Simulation summary

formula, case, functional, remark, result
amorphous In-Ga oxide (In:Ga = 2:1), "In atom (bonded to 6 O; 3.52 Å from the defect) at an O vacancy (charge 0; the missing O was bonded to 1 In and 2 Ga; nearest metals Ga at 1.5 Å, In at 2.1 Å, Ga at 2.1 Å, In at 3.0 Å and In at 3.5 Å)", LAK on r2SCAN geometries, "such values missed their lab check, which had only other elements; a learned potential made the glass", ¹¹⁵In quadrupolar coupling constant C_Q 173 MHz
amorphous In-Zn-O with In:Zn = 1:2, "In atom (bonded to 4 O; to 5 O without the defect; 1.81 Å from the defect) at an O vacancy (charge 0; the missing O was bonded to 2 In and 1 Zn; nearest metals Zn at 1.6 Å, In at 1.7 Å, In at 1.8 Å, In at 3.3 Å and Zn at 3.6 Å)", r²SCAN, "such values missed their lab check, which had only other elements; a learned potential made the glass", ¹¹⁵In quadrupolar coupling constant C_Q -109 MHz; electric field gradient asymmetry parameter 0.74
amorphous indium gallium zinc oxide with an atomic ratio of In:Ga:Zn = 3:2:1, "In atom (bonded to 6 O at 2.12 to 2.25 Å), defect-free, melt-quenched sample 4", LAK on r2SCAN geometries, "such values missed their lab check, which had only other elements; a learned potential made the glass", ¹¹⁵In quadrupolar coupling constant C_Q -133 MHz
amorphous In-Zn-O with In:Zn = 5:1, "In atom (bonded to 6 O at 2.04 to 2.39 Å), defect-free, melt-quenched sample 5", LAK on r2SCAN geometries, "such values missed their lab check, which had only other elements; a learned potential made the glass", ¹¹⁵In quadrupolar coupling constant C_Q -324 MHz
amorphous In-Ga-O with In:Ga = 3:1, "In atom (bonded to 5 O at 2.07 to 2.21 Å), defect-free, melt-quenched sample 5", LAK on r2SCAN geometries, "such values missed their lab check, which had only other elements; a learned potential made the glass; the sign means little, as η is near 1", ¹¹⁵In quadrupolar coupling constant C_Q -230 MHz
amorphous indium gallium zinc oxide with an atomic ratio of In:Ga:Zn = 1:4:1, "In atom (with a share of the trapped electrons; neighbours O at 2.14, 2.19, 2.25 and 2.58 Å; H at 2.10 Å; nearest metal Ga at 2.63 Å; 1.72 Å from the defect) at an O vacancy holding one H (charge -1; as H on metal; the missing O was bonded to 1 In and 2 Ga; nearest metals In at 1.7 Å, Ga at 1.9 Å, Ga at 1.9 Å, Ga at 3.2 Å and Ga at 3.6 Å)", r²SCAN, "such values missed their lab check, which had only other elements; a learned potential made the glass; metals trap two of the electrons, and in HSE06 such forms are almost never as stable as charge +1", ¹¹⁵In quadrupolar coupling constant C_Q 214 MHz; electric field gradient asymmetry parameter 0.63
amorphous In2O3, "In atom (bonded to 5 O at 2.06 to 2.30 Å), defect-free, melt-quenched sample 5", r2SCAN with semicore states, "such values missed their lab check, which had only other elements; a learned potential made the glass", ¹¹⁵In quadrupolar coupling constant C_Q 210 MHz
melt-quenched amorphous InGaZnO4 (quench rate 3 K/ps), "In atom (bonded to 5 O; 2.83 Å from the defect) at an O vacancy with one H 3.4 Å away (charge -1; as H on metal; the missing O was bonded to 2 Ga and 2 Zn; the metals nearest to the vacant site are Zn at 1.3 Å, Zn at 1.6 Å, Ga at 2.3 Å, In at 2.8 Å and Ga at 3.2 Å)", HSE06 on r2SCAN geometries, "such values missed their lab check, which had only other elements; a learned potential made the glass; it may ionize in a larger cell; metals trap two of the electrons, and in HSE06 such forms are almost never as stable as charge +1; the sign means little, as η is near 1", ¹¹⁵In quadrupolar coupling constant C_Q 150 MHz
amorphous indium gallium zinc oxide with an atomic ratio of In:Ga:Zn = 2:1:3, "In atom (bonded to 5 O; 3.55 Å from the defect) at interstitial H (charge -1; as H on metal; nearest metals In at 1.9 Å, In at 2.5 Å, In at 2.5 Å, Zn at 2.5 Å and Ga at 2.7 Å)", LAK on r2SCAN geometries, "such values missed their lab check, which had only other elements; a learned potential made the glass; usually not the lowest form at this charge", ¹¹⁵In quadrupolar coupling constant C_Q 275 MHz
amorphous In-Zn oxide (In:Zn = 1:3), "In atom (bonded to 6 O at 2.08 to 2.34 Å), defect-free, quenched sample 5", r2SCAN with semicore states, "such values missed their lab check, which had only other elements; a learned potential made the glass", ¹¹⁵In quadrupolar coupling constant C_Q -229 MHz
amorphous indium gallium zinc oxide with an atomic ratio of In:Ga:Zn = 5:1:3, "In atom (bonded to 5 O; 3.84 Å from the defect) at interstitial H (charge -1; as H on metal; nearest metals Zn at 1.7 Å, Zn at 1.9 Å, In at 2.3 Å, Ga at 2.4 Å and Zn at 3.1 Å)", HSE06 on r2SCAN geometries, "such values missed their lab check, which had only other elements; a learned potential made the glass; usually not the lowest form at this charge", ¹¹⁵In quadrupolar coupling constant C_Q 317 MHz
amorphous In-Ga-O with In:Ga = 1:2, "In atom (bonded to 5 O; 3.07 Å from the defect) at interstitial H (charge -1; as a hydroxyl; nearest metals In at 2.5 Å, In at 2.5 Å, In at 2.5 Å, Ga at 2.9 Å and Ga at 3.1 Å)", HSE06 on r2SCAN geometries, "such values missed their lab check, which had only other elements; a learned potential made the glass; metals trap two of the electrons, and in HSE06 such forms are almost never as stable as charge +1; includes a lasting rearrangement of the glass", ¹¹⁵In quadrupolar coupling constant C_Q -266 MHz
amorphous indium gallium zinc oxide with an atomic ratio of In:Ga:Zn = 1:3:6, "In atom (with a share of the trapped electrons; neighbours O at 2.11, 2.19 and 2.19 Å; nearest metal Zn at 2.60 Å; 2.87 Å from the defect) at interstitial H (charge -1; as a hydroxyl; nearest metals Ga at 2.5 Å, Zn at 2.7 Å, Ga at 2.8 Å, Zn at 2.9 Å and In at 2.9 Å)", r²SCAN, "such values missed their lab check, which had only other elements; a learned potential made the glass; metals trap two of the electrons, and in HSE06 such forms are almost never as stable as charge +1; includes a lasting rearrangement of the glass", ¹¹⁵In quadrupolar coupling constant C_Q -378 MHz; electric field gradient asymmetry parameter 0.29
amorphous In-Ga-Zn oxide (In:Ga:Zn = 3:1:1), "In atom (bonded to 5 O at 2.06 to 2.24 Å), defect-free, quenched sample 5", LAK on r2SCAN geometries, "such values missed their lab check, which had only other elements; a learned potential made the glass", ¹¹⁵In quadrupolar coupling constant C_Q -171 MHz
amorphous In-Ga-O with In:Ga = 1:1, "In atom (bonded to 4 O; 3.81 Å from the defect) at an O vacancy holding two H (charge 0; as two H on metals; the missing O was bonded to 2 In and 2 Ga; nearest metals Ga at 2.2 Å, Ga at 2.2 Å, In at 2.3 Å, In at 2.8 Å and In at 3.4 Å)", LAK on r2SCAN geometries, "such values missed their lab check, which had only other elements; a learned potential made the glass; the sign means little, as η is near 1", ¹¹⁵In quadrupolar coupling constant C_Q 228 MHz
amorphous In-Ga-Zn oxide (In:Ga:Zn = 3:1:2), "In atom (bonded to 6 O; 3.72 Å from the defect) at interstitial H (charge -1; as a hydroxyl; nearest metals Zn at 2.6 Å, In at 2.8 Å, Ga at 2.8 Å, In at 2.8 Å and Zn at 2.9 Å)", r²SCAN, "such values missed their lab check, which had only other elements; a learned potential made the glass; it may ionize in a larger cell; metals trap two of the electrons, and in HSE06 such forms are almost never as stable as charge +1", ¹¹⁵In quadrupolar coupling constant C_Q 189 MHz; electric field gradient asymmetry parameter 0.03
amorphous indium gallium zinc oxide with an atomic ratio of In:Ga:Zn = 4:1:1, "In atom (bonded to 5 O; 2.48 Å from the defect) at interstitial H (charge -1; as H on metal; nearest metals Ga at 1.6 Å, Zn at 1.8 Å, In at 2.5 Å, Zn at 2.7 Å and Ga at 3.1 Å)", LAK on r2SCAN geometries, "such values missed their lab check, which had only other elements; a learned potential made the glass; usually not the lowest form at this charge; includes a lasting rearrangement of the glass; the sign means little, as η is near 1", ¹¹⁵In quadrupolar coupling constant C_Q 232 MHz
amorphous In-Zn-O with In:Zn = 2:1, "In atom (bonded to 5 O; 3.99 Å from the defect) at two interstitial H from a split H2 (charge 0; as one H on metal and a hydroxyl; the metals nearest to either H are Zn at 1.7 Å, In at 2.1 Å, In at 2.6 Å, In at 2.8 Å and In at 2.9 Å)", HSE06 on r2SCAN geometries, "such values missed their lab check, which had only other elements; a learned potential made the glass", ¹¹⁵In quadrupolar coupling constant C_Q -213 MHz
amorphous In-Ga-Zn oxide (In:Ga:Zn = 2:1:2), "In atom (bonded to 5 O and 1 H; to 6 O without the defect; 2.22 Å from the defect) at an O vacancy holding two H (charge 0; as two H on metals; the missing O was bonded to 3 In and 1 Zn; nearest metals In at 2.0 Å, Zn at 2.1 Å, In at 2.2 Å, In at 2.3 Å and Zn at 3.6 Å)", LAK on r2SCAN geometries, "such values missed their lab check, which had only other elements; a learned potential made the glass", ¹¹⁵In quadrupolar coupling constant C_Q 188 MHz
amorphous In-Ga-Zn oxide (In:Ga:Zn = 10:1:1), "In atom (bonded to 6 O at 2.08 to 2.44 Å), defect-free, quenched sample 7", r2SCAN with semicore states, "such values missed their lab check, which had only other elements; a learned potential made the glass", ¹¹⁵In quadrupolar coupling constant C_Q -243 MHz
amorphous In-Zn-O with In:Zn = 1:5, "In atom (bonded to 5 O and 1 H; to 6 O without the defect; 2.04 Å from the defect) at an O vacancy holding one H (charge +1; as H on metal; the missing O was bonded to 2 In and 2 Zn; nearest metals Zn at 2.0 Å, In at 2.2 Å, Zn at 2.3 Å, In at 2.4 Å and In at 2.8 Å)", LAK on r2SCAN geometries, "such values missed their lab check, which had only other elements; a learned potential made the glass", ¹¹⁵In quadrupolar coupling constant C_Q -126 MHz
amorphous In-Ga-O with In:Ga = 1:5, "In atom (bonded to 6 O at 2.05 to 2.55 Å), defect-free, melt-quenched sample 3", r2SCAN with semicore states, "such values missed their lab check, which had only other elements; a learned potential made the glass", ¹¹⁵In quadrupolar coupling constant C_Q 272 MHz
amorphous indium gallium zinc oxide with an atomic ratio of In:Ga:Zn = 2:3:1, "In atom (bonded to 6 O; 3.45 Å from the defect) at an O vacancy with one H 2.6 Å away (charge -1; as H on metal; the missing O was bonded to 3 In; the metals nearest to the vacant site are In at 1.5 Å, In at 2.0 Å, In at 2.3 Å, Ga at 3.1 Å and Zn at 3.2 Å)", HSE06 on r2SCAN geometries, "such values missed their lab check, which had only other elements; a learned potential made the glass; metals trap two of the electrons, and in HSE06 such forms are almost never as stable as charge +1", ¹¹⁵In quadrupolar coupling constant C_Q 267 MHz
amorphous In-Zn-O with In:Zn = 1:1, "In atom (bonded to 5 O and 1 H; to 6 O without the defect; 2.44 Å from the defect) at an O vacancy with one H 4.2 Å away (charge +1; as H on metal; the missing O was bonded to 3 In and 1 Zn; the metals nearest to the vacant site are In at 2.0 Å, In at 2.3 Å, In at 2.5 Å, Zn at 2.6 Å and Zn at 2.6 Å)", LAK on r2SCAN geometries, "such values missed their lab check, which had only other elements; a learned potential made the glass", ¹¹⁵In quadrupolar coupling constant C_Q -354 MHz
amorphous indium gallium zinc oxide with an atomic ratio of In:Ga:Zn = 5:1:6, "In atom (bonded to 5 O; 3.58 Å from the defect) at interstitial H (charge -1; as a hydroxyl; nearest metals Zn at 2.5 Å, Zn at 2.6 Å, Ga at 2.6 Å, Zn at 2.7 Å and Zn at 3.0 Å)", r²SCAN, "such values missed their lab check, which had only other elements; a learned potential made the glass; it may ionize in a larger cell; metals trap two of the electrons, and in HSE06 such forms are almost never as stable as charge +1; includes a lasting rearrangement of the glass", ¹¹⁵In quadrupolar coupling constant C_Q 173 MHz; electric field gradient asymmetry parameter 0.63
amorphous indium gallium zinc oxide with an atomic ratio of In:Ga:Zn = 2:1:1, "In atom (bonded to 7 O; 3.72 Å from the defect) at an O vacancy holding one H (charge -1; as H on metal; the missing O was bonded to 1 In and 2 Ga; nearest metals Ga at 1.9 Å, Ga at 2.0 Å, In at 2.3 Å, In at 3.0 Å and Zn at 3.5 Å)", HSE06 on r2SCAN geometries, "such values missed their lab check, which had only other elements; a learned potential made the glass; it may ionize in a larger cell; metals trap two of the electrons, and in HSE06 such forms are almost never as stable as charge +1", ¹¹⁵In quadrupolar coupling constant C_Q -280 MHz